DFT results

formula; space group; system; method; result
PtAs2; C2/c, #15; -; PBE; "G_VRH 47.85 GPa; aggregate Young's modulus Y (VRH) 121.5 GPa; maximum zone-centre phonon frequency ω_max of the modelled cell 279.7 1/cm; ν_VRH 0.269; longitudinal wave velocity of the polycrystalline aggregate 4.061 km s⁻¹; transverse elastic wave velocity in the polycrystal 2.282 km s⁻¹"
Sc2TaNbAuAg; Cm, #8; 1 + 1 superlattice; SevenNet-0 (machine-learned potential); "G_VRH 30.22 GPa; aggregate Young's modulus Y (VRH) 83.12 GPa; maximum zone-centre phonon frequency ω_max of the modelled cell 234.2 1/cm"
Pb3CdSe2S2; R3m; 2 + 2 superlattice; PET-OMat-S (machine-learned potential); "G_VRH 18.34 GPa; aggregate Young's modulus Y (VRH) 49.14 GPa; maximum zone-centre phonon frequency ω_max of the modelled cell 218.6 1/cm; ν_VRH 0.340; longitudinal wave velocity of the polycrystalline aggregate 3.195 km s⁻¹; transverse elastic wave velocity in the polycrystal 1.575 km s⁻¹"
BaSrNbTiO6; P4/mmm, #123; 2 + 2 superlattice; SevenNet-0 (machine-learned potential); "G_VRH 78.84 GPa; aggregate Young's modulus Y (VRH) 202.9 GPa; second-order elastic constant C11 283.4 GPa; second-order elastic constant C12 98.05 GPa; second-order elastic constant C13 98.69 GPa; second-order elastic constant C33 272.7 GPa"
Pd2Fe2CoPtNi2; Pmmm, #47; 1 + 1 superlattice; MACE-MPA-0 (machine-learned potential); "G_VRH 86.39 GPa; aggregate Young's modulus Y (VRH) 224.9 GPa"
La4BiSbO4; P4/nmm, #129; 2 + 2 superlattice; MACE-MPA-0 (machine-learned potential); "G_VRH 30.09 GPa; aggregate Young's modulus Y (VRH) 79.00 GPa; ν_VRH 0.313; longitudinal wave velocity of the polycrystalline aggregate 4.030 km s⁻¹; transverse elastic wave velocity in the polycrystal 2.104 km s⁻¹; Debye temperature (elastic) 245.7 K"
AlInGaP3; Pc, #7; 2 + 2 superlattice; GFN1-xTB (tight binding); "G_VRH 32.85 GPa; aggregate Young's modulus Y (VRH) 85.39 GPa"
InGaPAs; Pmm2, #25; 1 + 1 superlattice; PBEsol; "G_VRH 36.46 GPa; aggregate Young's modulus Y (VRH) 92.78 GPa; ν_VRH 0.272; Vickers hardness (empirical model) 5.505 GPa; longitudinal wave velocity of the polycrystalline aggregate 4.810 km s⁻¹; transverse elastic wave velocity in the polycrystal 2.690 km s⁻¹"
PdPtGeSi; Pc, #7; 2 + 2 superlattice; MACE-MPA-0 (machine-learned potential); "G_VRH 50.62 GPa; aggregate Young's modulus Y (VRH) 135.8 GPa; ν_VRH 0.342; longitudinal wave velocity of the polycrystalline aggregate 4.461 km s⁻¹; transverse elastic wave velocity in the polycrystal 2.187 km s⁻¹; Debye temperature (elastic) 291.5 K"
Al2AsP; Pmmm, #47; 3 + 3 superlattice; GFN1-xTB (tight binding); "G_VRH 33.55 GPa; aggregate Young's modulus Y (VRH) 89.34 GPa; ν_VRH 0.331; longitudinal wave velocity of the polycrystalline aggregate 5.807 km s⁻¹; transverse elastic wave velocity in the polycrystal 2.916 km s⁻¹; Debye temperature (elastic) 380.0 K"
Co2NiPtCu4; P4mm, #99; 1 + 1 superlattice; EAM (force field); "G_VRH 54.84 GPa; aggregate Young's modulus Y (VRH) 145.2 GPa; second-order elastic constant C11 224.3 GPa; second-order elastic constant C12 67.36 GPa; second-order elastic constant C13 119.2 GPa; second-order elastic constant C33 174.7 GPa"
CsLuSeS; P21/m; 2 + 2 superlattice; SevenNet-l3i5 (machine-learned potential); "G_VRH 22.03 GPa; aggregate Young's modulus Y (VRH) 55.46 GPa; ν_VRH 0.259; longitudinal wave velocity of the polycrystalline aggregate 3.419 km s⁻¹; transverse elastic wave velocity in the polycrystal 1.951 km s⁻¹; Debye temperature (elastic) 207.6 K"
HfTiC2; P4/mmm, #123; -; PET-MAD-S 1.6 (machine-learned potential); "G_VRH 176.6 GPa; aggregate Young's modulus Y (VRH) 418.7 GPa; maximum zone-centre phonon frequency ω_max of the modelled cell 717.4 1/cm"
Zn4TeSeS2; Pm; 2 + 2 superlattice; Stillinger-Weber (force field); "G_VRH 35.49 GPa; aggregate Young's modulus Y (VRH) 93.82 GPa; ν_VRH 0.322; longitudinal wave velocity of the polycrystalline aggregate 5.293 km s⁻¹; transverse elastic wave velocity in the polycrystal 2.713 km s⁻¹; Debye temperature (elastic) 318.5 K"
VNbCN; Pm; -; MACE-MPA-0 (machine-learned potential); "G_VRH 107.8 GPa; aggregate Young's modulus Y (VRH) 290.3 GPa; maximum zone-centre phonon frequency ω_max of the modelled cell 589.1 1/cm; ν_VRH 0.347; longitudinal wave velocity of the polycrystalline aggregate 8.178 km s⁻¹; transverse elastic wave velocity in the polycrystal 3.963 km s⁻¹"
Mn6AgZnCN; P4/mmm, #123; 2 + 2 superlattice; PET-OMat-S (machine-learned potential); "G_VRH 51.10 GPa; aggregate Young's modulus Y (VRH) 129.2 GPa; second-order elastic constant C11 144.4 GPa; second-order elastic constant C12 33.55 GPa; second-order elastic constant C13 73.32 GPa; second-order elastic constant C33 205.4 GPa"